DFT results

- Rh3Ga2Al2 (R-3m), (0001) surface, 13.5 Å film: DFT-r2SCAN mean distance to the nearest neighbour 2.527 Å, distance between the film's outermost nuclei 11.84 Å, shortest distance between two atoms 2.509 Å
- wurtzite-stannite copper zinc tin sulphide, Hg substitutional on Zn, on 1 of 4 sublattice sites: DFT-r2SCAN lattice constant a 7.666 Å, lattice constant b 6.649 Å, lattice constant c 6.342 Å, mean distance from the doped site to its 4 nearest neighbours 2.549 Å, change in volume per atom 1.901 %
- Mg3S7Zn4 (Cm, No. 8), neutral F in an interstitial position, supercell size: 42 atoms, reference: pure elements: DFT-PBEsol formation energy -2.2 eV
- (100) manganese aluminum surface (Pmma, No. 51), 21.3 Å thick film: DFT-HSE06 (remark: doubtful) work function 4.7 eV